## OH-terminated amorphous SiO2 (4.1 OH nm⁻²), adsorbed product of the step O-H* + O-InMe2* → (O)2InMe* + CH4 (earlier: InMe3 binds at O-H and loses Me as CH4), coverage 0.69 per nm²
r²SCAN on r²SCAN+rVV10 geometries results
remark: one small patch, and a learned potential made the glass; the surface is metastable, as it has a lower form; the product may have lower forms
change in the vacuum energy level from the adsorbate-free to the adsorbate-covered surface: -0.47 eV

## pristine Ru(0001), reaction RuCpEt(CO)2 → Ru(C5H5)Et(CO)* + CO* (RuCpEt(CO)2 = dicarbonyl(cyclopentadienyl)(ethyl)ruthenium) at a full inhibitor layer of acetic acid (bound by AcOH → C2H3O2* + ½ H2; 7.6 per nm²), 1.57 nm² cell
optB88-vdW//r²SCAN+rVV10 results
remark: not checked against measurements; a surface atom is drawn up, over an unknown barrier; the top may be a constrained point on the way into the layer
transition-state energy relative to the separated reactants: 4.38 eV
change in transition-state energy due to the inhibitor (inhibited − uninhibited, most favorable site on each): 6.94 eV

## wurtzite CoO(0001) with 5.7 bridging OH per nm² (a model of cobalt's native oxide), reaction MoCl5 → MoCl4* + Cl* at a full inhibitor layer of acetic acid (bound by AcOH + OH* → C2H3O2* + H2O; 5.7 per nm²), 1.40 nm² cell, gas at 10 Pa
transition-state theory on optB88-vdW//r²SCAN+rVV10 results
remark: not checked against measurements; a higher saddle may lie on the way; from a constrained structure, not a true saddle; its electronic state is in doubt; the adsorbed precursor is ionized, so this holds only at about one per cell; the constraint may raise the top; this method nearly closes the oxide's gap; with estimated vibrations
log10 of the rate constant from the adsorbed state in s⁻¹ at 400 °C: -9.8

## the (32-51) twin boundary in WC-type TaN
DFT-r2SCAN results
remark: not checked against measurements
grain boundary formation energy: 2.971 J m-2
V_xs/A: 0.41 Å

## antipolar orthorhombic (Pbca) ZrO2 with Ti on 6.25% of the cation sites, clamped to the polar phase's (111) plane at +2% biaxial strain, in its own lowest orientation, one quasi-random Zr30Ti2O64 cell
r²SCAN+rVV10 results
effective coordination number (ECN) of Ti: 6.0
average bond length of Ti: 2.047 Å
effective coordination number (ECN) of Zr: 6.8
average bond length of Zr: 2.162 Å
effective coordination number (ECN) of O: 3.4
average bond length of O: 2.151 Å

## a-SiC:H with 42 at.% H (modeled as Si40C44H60), reaction Si-Si + H2O → Si-OH + H-Si of one molecule with one Si-Si bond, mean over 3 typical bonds
PBE0-D3(BJ) on r²SCAN+rVV10 geometries results
remark: the same calculation in r2SCAN+rVV10 missed its lab check on reaction energies; the glass is a bond-switching model; many such bonds gave no path
ΔE_rxn (vs. free molecule + empty glass, negative = favourable): 0.15 eV

## Mo(110), with half a layer of O in threefold hollows (2×1), N atom (in C6H18HfN3; bonded to 2 C and Hf; one of 2 alike) of reacted Hf(NMe2)4 (split into C6H18HfN3 (on Mo and O) and C2H6N (on Mo)), coverage 0.89 per nm²
RPBE ΔSCF on r²SCAN+rVV10 geometries results
remark: its lab check passed, but had no case like this; other products may be lower; the hole is probably overscreened in this small cell
BE(N 1s) relative to the Fermi edge with single-line experimental calibration: 397.97 eV

## 4H-SiC (P63mc) with N on 2.08% of the C sites (1.0×10²¹ cm⁻³), periodic array of neutral dopants, site beside 4 Si (quasi-cubic), at the undoped r2SCAN lattice, site symmetry 3m, no spin-orbit coupling
LAK on r²SCAN geometries results
remark: not checked against measurements; another form is close in energy, and other methods may prefer it
penetration of the Fermi level into the rigid conduction band of the undoped host filled with as many electrons: 0.324 eV
Fermi-level DOS of the undoped crystal in the rigid-band approximation (RBA) at the same electron density n: 6.7e+21 per eV per cm³

## unsupported 6-cation-layer ZrO2 (010) slab cleaved from the monoclinic P21/c phase, with 3 H2O taken up on each face per 27 Å² cell
r²SCAN+rVV10 results
remark: not checked against measurements
mean d(M–O_3c) at the surface: 2.11 Å
average Bader charge of 3-fold coordinated surface O: -1.31 e
average M–OH bond length for surface OH coordinated to 1 cation: 2.07 Å
average Bader charge of surface OH bonded to 1 cation: -0.68 e
avg. M–OH bond length (surface OH, bound to 2 cations): 2.15 Å
average Bader charge on surface OH groups coordinated to 2 metal atoms: -0.68 e

## an adlayer of CH on Al-terminated γ-TiAl(110), 1.37 nm² cell
RPBE//rev-vdW-DF2 results
remark: not checked against measurements
average formation energy per adsorbate with respect to CH4 and H2 gases, 0.7 adsorbates/nm²: 1.13 eV
average formation energy per adsorbate with respect to CH4 and H2 gases, 2.2 adsorbates/nm²: 1.11 eV
average formation energy per adsorbate with respect to CH4 and H2 gases, 4.4 adsorbates/nm²: 1.26 eV
average formation energy per adsorbate with respect to CH4 and H2 gases, 6.6 adsorbates/nm²: 1.48 eV

## wurtzite AlN in P63mc, Mo on Al's site, charge +3
DFT-HSE06 results
remark: from a small supercell, whose images affect the defect strongly
separation between the molybdenum atom and each of its 3 nearest nitrogen atoms: 1.85 Å
stretching force constant between molybdenum and each of its 3 nearest nitrogen atoms: 21.7 eV/Å²
distance between Mo and its 4th closest N neighbour: 1.85 Å
bond-stretching force constant k between Mo and its 4th closest N atom: 20.4 eV/Å²

## diamond cubic Si in Fd-3m, interstitial Y, in its lowest form at each charge
DFT-HSE06 results
trace of the relaxation volume tensor for q = +2, E_F at the VBM: 25.4 Å3
charge-state +2 relaxation volume, Fermi level pinned to the conduction band edge: 19.7 Å3
strain derivative of the defect formation energy, dE_f/dε, for biaxial tension in the (001) plane, q = +2, E_F at the VBM: -195 meV/%
rate of change of the formation energy with uniaxial-stress tensile strain along [110], q = +2, Fermi energy at the valence band edge, lowest value over orientations: -94 meV/%
strain coefficient of the formation energy (tension positive) for uniaxial loading along [110] with free lateral relaxation, most positive over orientations, charge +2, Fermi level at E_V: -89 meV/%